DFT results

DFT (r2SCAN) predicts that the (112̄0) facet of Pb₂CdSnSe₄ (lead cadmium tin selenide) (R3m) (10.5 Å thick layer) has an ionization potential of 4.83 eV. optB88-vdW gives the (100) surface of InGaAl2P4 (I-42m) (11.1 Å film) an ionization potential of 5.56 eV. DFT (LDA) predicts that a (110)-oriented B₄CO₄ surface (I4̄) (8.1 Å thick layer) has an ionization potential of 7.20 eV. HSE06@PBE gives the (001) surface of monoclinic AlNbO4 (C2/m) (12.3 Å film) an ionization potential of 8.11 eV. DFT (r2SCAN) gives the (110) facet of KNaPdSe₂ (potassium sodium palladium selenide) (Cmc2₁) (14.3 Å thick layer) an ionization potential of 3.73 eV. hybrid DFT (HSE06) gives a (010)-oriented ordered Sc₂S₂.₅Se₀.₅ surface (C2/m) (5.5 Å thick layer) an ionization potential of 5.70 eV. hybrid DFT (HSE06) gives the (11-20) surface of PbHfO3 (R-3) (11.3 Å film) an ionization potential of 6.62 eV. sX-LDA predicts that a 2D form of GeTe (germanium telluride) has an ionization potential of 4.84 eV. DFT (r2SCAN) gives the (0001) surface of NiGeO3 (R-3) (9.1 Å film) an ionization potential of 5.41 eV. hybrid DFT (HSE06) gives a (010)-oriented alpha-osmium tetraphosphide surface (P2₁/c) (14.0 Å thick layer) an ionization potential of 5.85 eV. TASK predicts that a (010)-oriented ZnCd₃S₂Se₂ surface (Amm2) (10.5 Å thick layer) has an ionization potential of 5.26 eV. hybrid DFT (HSE06) predicts that a (110)-oriented GeSiC surface (I4₁md) (4.7 Å thick layer) has an ionization potential of 4.00 eV.